First-principles data

amorphous Si3N4 with 4.3 NH2 and 4.3 NH per nm², carrying the product of N-H* + Ru(dmpd)2 → N-Ru(dmpd)* + Hdmpd, reaction Ru(dmpd)* + H2 → RuH* + Hdmpd, 1.16 nm² cell, gas at 10 Pa; transition-state theory on ωB97M-V//r²SCAN+rVV10 (remark: not checked against measurements; its edge-sharing tetrahedra may be unusually reactive; one patch of a glass that a learned potential made; the precursor's own reaction is doubtful; the slab has a lower form); Arrhenius activation energy for desorption of the gaseous product at 250 °C 1.87 eV; common logarithm of k_des in s⁻¹ for the volatile product at 250 °C 1.9
a-HfO2 with a surface OH coverage of 6.7 per nm², reaction C2H3O2* + H2O → AcOH + OH* at a full inhibitor layer of acetic acid (bound by AcOH + OH* → C2H3O2* + H2O; 6.7 per nm²), 1.19 nm² cell, gas at 10 Pa; transition-state theory on optB88-vdW//r²SCAN+rVV10 (remark: r2SCAN+rVV10 missed its lab check on layers' densities and losses; one patch of a glass that a learned potential made; with estimated vibrations); Arrhenius activation energy for desorption of the gaseous product at 250 °C 0.69 eV; common logarithm of k_des in s⁻¹ for the volatile product at 250 °C 10.5
methylated amorphous SiO2 as a model for SiOCH, with 2.8 Si–CH3 nm⁻² and 1.4 OH nm⁻², reaction [C7H17NO2Si]H* + Ru(EtCp)2 → [C7H17NO2Si]Ru(EtCp)* + EtCpH (Ru(EtCp)2 = bis(ethylcyclopentadienyl)ruthenium) at a full inhibitor layer of (3-aminopropyl)triethoxysilane (bound by APTES + H* → SiC7H18NO2* + C2H6O; 0.7 per nm²), 1.45 nm² cell, gas at 10 Pa; transition-state theory on ωB97M-V//r²SCAN+rVV10 (remark: not checked against measurements; one patch of a glass that a learned potential made; the separated products may be too high; the slab may have a lower form; with estimated vibrations); Arrhenius activation energy for desorption of the gaseous product at 250 °C 0.66 eV; common logarithm of k_des in s⁻¹ for the volatile product at 250 °C 12.8
clean tungsten (110) surface, reaction C6H5* + H2 → C6H6 + H* at a full inhibitor layer of C6H6 (bound by C6H6 → C6H5* + ½ H2; 2.7 per nm²), 1.48 nm² cell, gas at 10 Pa; transition-state theory on rev-vdW-DF2//r²SCAN+rVV10 (remark: r2SCAN+rVV10 missed its lab check on layers' densities and losses); Arrhenius activation energy for desorption of the gaseous product at 250 °C 2.17 eV; common logarithm of k_des in s⁻¹ for the volatile product at 250 °C -3.4
clean molybdenum (110) surface, reaction C4H10N* + H2 → BuNH2 + H* at a full inhibitor layer of butylamine (bound by BuNH2 → C4H10N* + ½ H2; 5.9 per nm²), 1.54 nm² cell, gas at 10 Pa; transition-state theory on rev-vdW-DF2//r²SCAN+rVV10 (remark: r2SCAN+rVV10 missed its lab check on layers' densities and losses); Arrhenius activation energy for desorption of the gaseous product at 250 °C 0.95 eV; common logarithm of k_des in s⁻¹ for the volatile product at 250 °C 8.8
amorphous MoO3 with 4.1 OH per nm² (a model of molybdenum's native oxide), carrying the product of Mo(MeCp)(CO)2(NO) → Mo(MeCp)(CO)(NO)* + CO, reaction Mo(MeCp)(CO)(NO)* + H2 → MoH(CO)(NO)* + MeCpH, 1.46 nm² cell, gas at 10 Pa; transition-state theory on r²SCAN+rVV10 (remark: not checked against measurements; its electronic state is in doubt; one patch of a glass that a learned potential made; the precursor's own reaction is doubtful); Arrhenius activation energy for desorption of the gaseous product at 250 °C 1.07 eV; lg(A/s⁻¹), desorption of the gaseous product, T = 250 °C 17.9; common logarithm of k_des in s⁻¹ for the volatile product at 250 °C 7.6
clean copper (111) surface, reaction [C6H6N]* + HfCp2Me2 → Me* + [C6H6N]Hf(C5H5)2Me (HfCp2Me2 = bis(cyclopentadienyl)dimethylhafnium) at a full inhibitor layer of aniline (bound by aniline → C6H6N* + ½ H2; 5.4 per nm²), less one molecule per cell,, 1.48 nm² cell, gas at 10 Pa; transition-state theory on r²SCAN+rVV10 (remark: not checked against measurements; a surface atom is drawn up, over an unknown barrier; with estimated vibrations); Arrhenius activation energy for desorption of the gaseous product at 250 °C 1.17 eV; lg(A/s⁻¹), desorption of the gaseous product, T = 250 °C 18.9; common logarithm of k_des in s⁻¹ for the volatile product at 250 °C 7.6
TiN(111), with a full layer of NH in the places of the next N, reaction Ru(tmm)(CO)3 → Ru(tmm)(CO)2* + CO (Ru(tmm)(CO)3 = tricarbonyl(trimethylenemethane)ruthenium), 0.93 nm² cell, gas at 10 Pa; transition-state theory on rev-vdW-DF2//r²SCAN+rVV10 (remark: not checked against measurements; a product has no bond to the surface, and might desorb); Arrhenius activation energy for desorption of the gaseous product at 250 °C 0.09 eV; common logarithm of k_des in s⁻¹ for the volatile product at 250 °C 13.0